Computed values

| Crystal | Space group | Theory | Plasma energy ħω_p [eV] | Root-mean-square Fermi velocity [×10⁵ m/s] | Figure of merit ρ_0λ [×10⁻¹⁶ Ω m²] | Lowest free-carrier plasma energy [eV] | Maximum plasma energy ħω_p [eV] | Product of bulk resistivity and mean free path (ρ_0λ) along the optimal axis [×10⁻¹⁶ Ω m²] |
|---|---|---|---|---|---|---|---|---|
| tetragonal SrGeP | P4/nmm | r2SCAN+rVV10 | 4.15 | 7.52 | 24.1 | 2.58 | 4.74 | 19.7 |
| orthorhombic Y₂GeP | Cmcm | r2SCAN | 2.86 | 4.80 | 31.0 | 2.27 | 3.69 | 17.5 |
| Cu2GaS3 | Cc | r2SCAN | 2.69 | 3.19 | 23.4 | 2.29 | 3.12 | 17.4 |
| rhombohedral Ce₃Li₅S₈ | R3̄m | r2SCAN | 0.19 | 0.17 | 263 | 0.03 | 0.23 | 177 |